{"compound": "thermal ALD of CuAl2 on Al-terminated θ-CuAl2(001) from [Cu(iPr-amd)]2, then AlCl3, then H2", "system": "doses: 10 Pa for 2 s then 100 Pa for 10 s then 100 Pa for 10 s, with 5 s purges, iPr-amd: N,N'-diisopropylacetamidinate", "method": "a mean-field microkinetic model on rev-vdW-DF2 (worse than guessing on published processes)", "remark": "this model missed its lab check; the precursor already loosens a ligand as it lands; the model has no sink for the precursor's carbon, so any that stays limits growth; saturation is unsure, as dense layers rebuild the surface; no growth of CuAl2, with solid C favoured; that may be false, as this functional puts deposition too far uphill", "net Al growth per cycle at 200 °C [atoms/nm²]": -0.0060}
{"compound": "thermal ALD of CuAl on Al/Cu-terminated η2-CuAl(001) (axes b < c < a) from [CuI]3, then Al(CH3)3, then H2", "system": "doses: 10 Pa for 2 s then 100 Pa for 10 s then 100 Pa for 10 s, with 5 s purges", "method": "a mean-field microkinetic model on optB88-vdW//rev-vdW-DF2 (worse than guessing on published processes)", "remark": "this model missed its lab check; growth may be false or begin too cold, as the functionals may put it too far downhill; growth from the precursor alone may be false; saturation is unsure, as dense layers rebuild the surface; unlimited, CVD-like growth from an endless supply of gas, off the film's composition, with solid C favoured", "net Al growth per cycle at 100 °C [atoms/nm²]": 0.00, "net Cu growth per cycle at 100 °C [atoms/nm²]": 0.23, "net Al growth per cycle at 300 °C [atoms/nm²]": 2.2, "net Cu growth per cycle at 300 °C [atoms/nm²]": 330, "net Al growth per cycle at 400 °C [atoms/nm²]": 39, "net Cu growth per cycle at 400 °C [atoms/nm²]": 22000}
{"compound": "thermal ALD of RuAl on Al/Ru-terminated RuAl(110) from Ru(C6H6)(chd), then Al(CH3)3", "system": "doses: 10 Pa for 2 s then 100 Pa for 10 s, with 5 s purges, chd: 1,3-cyclohexadiene", "method": "a mean-field microkinetic model on r2SCAN+rVV10//rev-vdW-DF2 (worse than guessing on published processes)", "remark": "this model missed its lab check; the model has no sink for the precursor's carbon, so any that stays limits growth; the slab's lower magnetic state isn't used; no growth of RuAl, with solid C favoured; that may be false, as this functional puts deposition too far uphill", "net Al growth per cycle at 100 °C [atoms/nm²]": 0.00, "net Ru growth per cycle at 100 °C [atoms/nm²]": 0.00, "net Al growth per cycle at 200 °C [atoms/nm²]": 0.00, "net Ru growth per cycle at 200 °C [atoms/nm²]": 0.00, "net Al growth per cycle at 300 °C [atoms/nm²]": 0.00, "net Ru growth per cycle at 300 °C [atoms/nm²]": 0.00}
{"compound": "thermal ALD of NiAl on Al-terminated NiAl(100) from Ni(CO)4, then AlI3, then H2", "system": "doses: 10 Pa for 2 s then 100 Pa for 10 s then 100 Pa for 10 s, with 5 s purges", "method": "a mean-field microkinetic model on RPBE//rev-vdW-DF2 (worse than guessing on published processes)", "remark": "this model missed its lab check; growth from the precursor alone may be false; the model has no sink for the precursor's carbon, so any that stays limits growth; saturation is unsure, as dense layers rebuild the surface; self-limited growth, off the film's composition, with solid C favoured; growth that counts as self-limited may still rise with the dose", "net Al growth per cycle at 400 °C [atoms/nm²]": 1.0, "net Ni growth per cycle at 400 °C [atoms/nm²]": 1.6}
{"compound": "thermal ALD of RhAl on Al/Rh-terminated RhAl(110) from [RhCl(CO)2]2, then Al(CH3)3", "system": "doses: 10 Pa for 2 s then 100 Pa for 10 s, with 5 s purges", "method": "a mean-field microkinetic model on optB88-vdW//rev-vdW-DF2 (worse than guessing on published processes)", "remark": "this model missed its lab check; growth from the precursor alone may be false; the model has no sink for the precursor's carbon, so any that stays limits growth; saturation is unsure, as dense layers rebuild the surface; unlimited, CVD-like growth from an endless supply of gas, with solid C favoured; not yet steady", "net Al growth per cycle at 400 °C [atoms/nm²]": 0.19, "net Rh growth per cycle at 400 °C [atoms/nm²]": 0.19}
{"compound": "Al-terminated D023-ZrAl3(110) under thermal ALD of ZrAl3 with ZrCl4 and Al(C2H5)3 pulses in that sequence", "system": "doses: 10 Pa for 2 s then 100 Pa for 10 s, with 5 s purges", "method": "a mean-field microkinetic model on optB88-vdW//rev-vdW-DF2 (worse than guessing on published processes)", "remark": "this model missed its lab check; no growth of ZrAl3; that may be false, as this functional puts deposition too far uphill", "net Al growth per cycle at 100 °C [atoms/nm²]": 0.00, "net Zr growth per cycle at 100 °C [atoms/nm²]": 0.00}
{"compound": "IrAl thermal ALD on Al/Ir-terminated IrAl(110) using IrCl(CO)3 followed by Al(CH3CH(CH2)CH3)3", "system": "doses: 10 Pa for 2 s then 100 Pa for 10 s, with 5 s purges", "method": "a mean-field microkinetic model on rev-vdW-DF2 (worse than guessing on published processes)", "remark": "this model missed its lab check; growth from the precursor alone may be false; the model has no sink for the precursor's carbon, so any that stays limits growth; saturation is unsure, as dense layers rebuild the surface; unlimited, CVD-like growth from an endless supply of gas, off the film's composition, with solid C favoured", "net Al growth per cycle at 400 °C [atoms/nm²]": 270, "net Ir growth per cycle at 400 °C [atoms/nm²]": 82}
{"compound": "CoAl thermal ALD with alternating Co(CO)3(NO) and AlH(CH3)2 pulses, Co(CO)3(NO) first, on CoAl(110) with mixed Al–Co termination", "system": "doses: 10 Pa for 2 s then 100 Pa for 10 s, with 5 s purges", "method": "a mean-field microkinetic model on RPBE//rev-vdW-DF2 (worse than guessing on published processes)", "remark": "this model missed its lab check; growth from the precursor alone may be false; the model has no sink for the precursor's carbon, so any that stays limits growth; saturation is unsure, as dense layers rebuild the surface; self-limited growth, off the film's composition, with solid C favoured; growth that counts as self-limited may still rise with the dose", "net Al growth per cycle at 300 °C [atoms/nm²]": 0.63, "net Co growth per cycle at 300 °C [atoms/nm²]": 1.4}